Crystal & Symmetry & System & Theory & Remark & Result \\
\hline
gaseous VI4 & - & name: vanadium tetraiodide & ωB97M-V//ωB97X-D3(BJ) & - & change in the cation's energy on relaxing from the neutral's geometry -0.06 eV; change in the anion's energy on relaxing from the neutral's geometry -0.45 eV \\
La in place of Hf at the 180° domain wall on (010) in polar orthorhombic (Pca21) Hf0.5Zr0.5O2 & - & with the tetragonal pattern kept and the polar layers in register, cations ordered in planes that alternate along c, at -2% biaxial strain across the polar axis, charge -1, defect at (0, 0, 0) of the non-polar parent's cell, one defect per 53 Å² of wall, wall moving with oxygen staying in its cation tetrahedron & r2SCAN on r2SCAN+rVV10 geometries & not checked against measurements & barrier for the same area of wall without the defect 0.078 eV \\
amorphous HfO2 with 6.7 F per nm² & - & ligand transfer F* + SiHCl(CH3)2 → H* + SiFCl(CH3)2, which hands H to a top Hf atom (originally bonded to 5 F and 1 O), 1.19 nm² cell & rev-vdW-DF2//r2SCAN+rVV10 & r2SCAN+rVV10 missed its lab check on barriers; a higher saddle may lie on the way; one patch of a glass that a learned potential made; the barrier may be largely the molecule's release from another site; the surface is metastable, as it has a lower form & activation barrier (from the adsorbed state) 1.39 eV; transition-state energy (relative to the separated reactants) 0.53 eV; reverse barrier (from the adsorbed products) 0.05 eV; overall barrier (largest rise from any state to a later one, desorption included) 1.60 eV \\
CHNH2 adsorbate on Ni-terminated δ-Ni2Si(100) (lattice axes b < a < c) & - & - & optB88-vdW//rev-vdW-DF2 & the same calculation in rev-vdW-DF2 missed its lab check & formation energy (against CH4(g), NH3(g) and H2(g)) 1.10 eV \\
a-InGaZnO4 at a low density of 4.75 g/cm³ & - & O atom (bonded to 2 In, 1 Ga and 1 Zn; 3.20 Å from the defect) at an O vacancy (charge 0; the missing O was bonded to 2 In and 1 Ga; nearest metals Ga at 1.6 Å, In at 1.8 Å, In at 2.4 Å, Ga at 3.4 Å and In at 3.6 Å) & r²SCAN & not checked against measurements; a learned potential made the glass; with the core hole its sign may differ & initial-state O 1s binding-energy shift (relative to its element's mean in the defect-free film) 0.23 eV; initial-state O 1s binding-energy shift (relative to the same atom without the defect) -0.21 eV \\
zinc blende ZnO with uncompensated vacancies on 4.17% of the O sites & - & fully relaxed Zn48O46 supercell & r2SCAN+rVV10 & - & effective coordination number of Zn 3.8; mean bond length of Zn 1.966 Å; effective coordination number of O 4.0; mean bond length of O 1.965 Å \\
SiClOCH3(ads) → SiOCH3(ads) + Cl(ads) on Si-terminated NbSi2(10-12) & - & - & RPBE//rev-vdW-DF2 & - & activation barrier from the adsorbed reactant 0.42 eV \\
the gas-phase dissociation TeCl(NH2)⁺ → TeCl + NH2⁺ & - & - & ωB97M-V//ωB97X-D3(BJ) & not checked against measurements & dissociation energy at 0 K 5.08 eV \\
hydroxylated monoclinic ZrO2 (-111) surface with a bridging OH density of 4.5 nm⁻² & - & reaction O-H* + HfCl4 → O-HfCl3* + HCl, 1.33 nm² periodic slab, gas held at 10 Pa & transition-state theory on rev-vdW-DF2//r2SCAN+rVV10 & this method missed its lab check on sticking probabilities; a higher saddle may lie on the way; an unconfirmed saddle; includes a rearrangement of the surface; the saddle covers only part of the step; the saddle may be that of another motion; with estimated vibrations & Arrhenius activation energy of the reaction from the adsorbed state (250 °C) 0.99 eV; log10 of the rate constant of the reaction from the adsorbed state in s⁻¹ (250 °C) 3.6 \\
cubic W & No. 229 & interstitial F, in the lowest-lying minimum on its diffusion path & RPBE & the same calculation in PBEsol missed its lab check & relaxation volume 11.9 Å³ \\
alpha-Al2O3 & No. 167 & Sb-on-Al substitution, charge -1, spin 1/2, about C3 symmetry, nucleus: Al with 6 O at 1.80 to 1.99 Å, 3.94 Å from the atom with the most spin, mean of 3 alike & PBEsol on HSE06 geometries & the isotropic part lacks core polarization & isotropic ²⁷Al hyperfine coupling a 4.42 MHz; axial ²⁷Al hyperfine coupling b (A∥ = a + 2b) 0.52 MHz \\
cubic Al2La & No. 227 & antisite La on the Al sublattice & r2SCAN + dilute-defect thermodynamics & not checked against measurements & effective formation energy at low temperature (stoichiometric crystal) 2.19 eV \\
HfO2 in the tetragonal P42/nmc structure with Sm replacing 6.25% of the cations, charge-balanced by vacancies on 1.56% of the O sites & - & zero stress, one Hf30Sm2O63 special quasirandom structure (SQS) & HSE & not checked against measurements; the tetragonal cell is distorted, and is tetragonal only on average & shortest edge of the pseudocubic cell 5.092 Å; middle edge of the pseudocubic cell 5.116 Å; longest edge of the pseudocubic cell 5.157 Å \\
amorphous In-Ga-Zn oxide (In:Ga:Zn = 3:1:1) & - & In atom (neighbours O at 2.09, 2.14, 2.16, 2.19 and 2.25 Å; nearest metal In at 3.24 Å; 4.52 Å from the defect) at an O vacancy (charge +1; the missing O was bonded to 1 In and 3 Zn; nearest metals In at 2.1 Å, Zn at 2.2 Å, Zn at 2.5 Å, Zn at 2.7 Å and Zn at 3.3 Å) & r²SCAN & not checked against measurements; a learned potential made the glass; it may ionize in a larger cell; this method's Ga and In couplings were 30 to 70% too small in two measured radicals; the isotropic part lacks core polarization; this form is never the stable one in HSE06 & isotropic ¹¹⁵In hyperfine coupling 179 MHz; principal ¹¹⁵In hyperfine value (smallest in size) 178 MHz; principal ¹¹⁵In hyperfine value (middle in size) 179 MHz; principal ¹¹⁵In hyperfine value (largest in size) 182 MHz \\
V_O defect in amorphous In-Ga-Zn oxide, In/Ga/Zn = 10/1/1 & - & 177-atom model no. 4 & HSE06 (relaxed in HSE06) + transition-state theory with r2SCAN prefactors & a learned potential made the glass; not checked against measurements; the highest saddle's energy is only estimated; a lower path may be missing & log10 of the defect's diffusivity in cm²/s (charge +2, at 100 °C) -18.7; log10 of the defect's diffusivity in cm²/s (charge +2, at 200 °C) -15.1; log10 of the defect's diffusivity in cm²/s (charge +2, at 300 °C) -12.8; log10 of the defect's diffusivity in cm²/s (charge +2, at 400 °C) -11.3 \\
the gas-phase dissociation SiMe3I → SiMe2I + CH3 & - & - & CCSD(T)//ωB97X-D3(BJ) & not checked against measurements & bond dissociation energy at 0 K 3.87 eV \\
one Na atom on free-standing pristine monolayer GaSe & - & where it lands, in a periodic sheet of 64 atoms & r2SCAN+rVV10 & the spin state depends on the k-mesh & highest filled level relative to the vacuum (on the atom's side) -2.91 eV; lowest empty level relative to the vacuum (on the atom's side) -2.75 eV \\
tetragonal TiAl3 & No. 139 & Ge diffusion via vacancies, substituting for Al, as a complex with a vacant Al site & PBEsol on r2SCAN geometries & not checked against measurements; an upper bound; activation energies built on it missed their lab check & migration barrier (within the (001) plane) 0.90 eV; upper bound on the migration barrier (in all three dimensions) 1.24 eV; top of the highest hop in which the guest moves (above the lowest guest-vacancy pair) 0.74 eV \\
low-cristobalite SiO2 (101) facet carrying trimethylsilyloxy groups at 2.4/nm² and OH at 2.4/nm² & - & Ta atom (bonded to 5 Cl, and to O of the surface) of intact adsorbed TaCl5, adsorption density 0.61 nm⁻² & PBEsol ΔSCF on r2SCAN+rVV10 geometries & its lab check passed, but had no case like this; one of several forms of this termination; its calibration, in a metal, may not carry over; less sure, as electrons probably drifted into a level that the hole pulls down; less sure for a transition metal in a compound & core-level Ta 4f7/2 binding energy (from the vacuum level of the adsorbate-free surface, calibrated to one measured line) 31.50 eV \\
monoclinic HfZrO4 & No. 7 & B hopping between interstitial positions, an ordered alloy, path: the lowest for long-range travel along one line, charge -1 & GGA-PBEsol & a rival form or path lies close; not checked against measurements & migration volume (positive if pressure raises the barrier) 2.5 Å³; slope of the migration barrier with tensile biaxial strain in the (001) plane 31 meV/%; slope of the migration barrier with tensile strain under uniaxial stress along [100] 48 meV/% \\
the gas-phase reaction AlH(CH3)Cl → Al(CH2)Cl + H2 & - & - & PBE0-D3(BJ) & - & magnitude of the transition state's imaginary frequency 636 cm-1; C-H distance in the transition state (breaking bond) 1.83 Å; Al-H distance in the transition state (breaking bond) 1.81 Å; H-H distance in the transition state (forming bond) 0.896 Å \\
gas-phase GeOCl2 fragmenting into GeCl2 and atomic oxygen & - & - & r2SCAN-D4//ωB97X-D3(BJ) & not checked against measurements & bond dissociation energy at 0 K 3.44 eV \\
hexagonal ZrNiAl & No. 189 & at the r2SCAN equilibrium geometry & GGA-PBEsol & - & ballistic conductance per area (across the (0001) plane) 0.569 ×10¹⁵ S/m²; ballistic conductance per area (across the (10-10) plane) 0.129 ×10¹⁵ S/m²; ballistic conductance per area (across the (11-20) plane) 0.130 ×10¹⁵ S/m²; ballistic conductance per area (across the (10-11) plane) 0.495 ×10¹⁵ S/m² \\
N at the Σ5 (210)[001] symmetric tilt grain boundary in fcc Rh & - & interstitial, 1.24 solute atoms per nm² & LAK + Landauer transport & the same calculation in r2SCAN missed its lab check on pure metals' clean boundaries; may not be converged & specific resistance added to the clean boundary's 0.033 fΩ m²; specific resistance 0.335 fΩ m²; mean electron reflection probability 44.3 %; Landauer conductance per area 1.321 ×10¹⁵ S/m² \\
capture of a free electron by vapor-phase Ru(CO)(PF3) with dissociation to Ru(CO)⁻ + PF3 & - & - & PBE0-D3(BJ)//ωB97X-D3(BJ) & not checked against measurements; a ground state's spin is unsure & thermochemical threshold energy at 0 K 0.64 eV \\
adsorbate-free (100) surface of Si0.5Ge0.5 with p(2×2)-ordered tilted dimers & - & O atom (in ClMoO2; bonded to Mo) of reacted MoO2Cl2 (split into ClMoO2 (on Ge and Si) and Cl (on Si)), adsorption density 0.82 nm⁻² & PBEsol ΔSCF on r2SCAN+rVV10 geometries & its lab check passed, but had no case like this; one random arrangement of the alloy; other products may be lower; less sure, as electrons probably drifted into a level that the hole pulls down & core-level O 1s binding energy (from the vacuum level of the adsorbate-free surface, calibrated to one measured line) 535.78 eV \\
bond-breaking step that turns adsorbed CH3C(CH2)CH3 into adsorbed CH3C(CH2)CH2 plus hydrogen adatom on Al/Ni-terminated NiAl(110) & - & - & harmonic transition-state theory on rev-vdW-DF2 & this method missed its lab check on barriers & log10 of the forward rate constant in s⁻¹ (200 °C) 3.7; log10 of the forward rate constant in s⁻¹ (300 °C) 5.1; log10 of the forward rate constant in s⁻¹ (400 °C) 6.1; log10 of the backward rate constant in s⁻¹ (300 °C, per site at unit coverages) 7.8; log10 of the reaction probability per collision from the gas (300 °C) -6.6 \\
clean Co(0001) single-crystal surface & - & ordered monolayer of the thiol C12H23F3S (R-SH → RS* + ½ H2, R = 12,12,12-trifluorododecyl), 3.17 × 10¹⁴ molecules/cm², 1 per cell & BEEF-vdW on rev-vdW-DF2 geometries & not checked against measurements; uncertain by about 0.2 μB & change in the ferromagnetic slab's spin moment on coating -0.5 μB per molecule \\
In-Ga-Zn oxide (amorphous, 2:1:1 metal atomic ratio) & - & O atom (neighbours Ga at 2.01 Å (which has 4 O), In at 2.14 Å (6 O), In at 2.23 Å (5 O), In at 2.35 Å (6 O); 2.87 Å from the defect) at an O vacancy (charge +1; the missing O was bonded to 1 In, 1 Ga and 1 Zn; nearest metals Ga at 1.8 Å, In at 2.3 Å, Zn at 2.6 Å, Ga at 3.4 Å and Zn at 3.5 Å) & HSE06 on r2SCAN geometries & not checked against measurements; a learned potential made the glass; it may ionize in a larger cell; this form is never the stable one in HSE06 & isotropic ¹⁷O hyperfine coupling -61.3 MHz; principal ¹⁷O hyperfine value (smallest in size) -53.8 MHz; principal ¹⁷O hyperfine value (middle in size) -54.3 MHz; principal ¹⁷O hyperfine value (largest in size) -75.8 MHz \\
P_Si defect 2.3 Å beneath the Mo/Si-terminated tetragonal MoSi2(110) surface & - & - & rev-vdW-DF2 & - & height of P above the clean surface's top atoms -2.26 Å; displacement of P from the lattice site 0.03 Å; distance from P to the nearest Mo 2.43 Å; distance from P to the nearest Si 2.61 Å; Bader charge of P -0.67 e; largest displacement of a host atom 0.07 Å \\
the gas-phase dissociation SiMe2(iPr) → SiMe(iPr) + CH3 & - & - & B2GP-PLYP-D3(BJ)//ωB97X-D3(BJ) & not checked against measurements & bond dissociation energy at 0 K 2.71 eV \\
regular C-C bond with added 2 F near the interface of SiO2 on the polar faces of 4H-SiC (model 4) & - & d = 1.1 Å into 4H-SiC, interface 1: SiO2/Si-face 4H-SiC(0001) & HISS & one site in one model; a metastable level in HSE06; the passivant doesn't stay bonded at the defect; the defect moves or rebonds away from this site; the same calculation in HSE06 missed its lab check & transition level above valence band of 4H-SiC (0/-1) 2.42 eV; transition level above valence band of 4H-SiC (-1/-2) 2.00 eV \\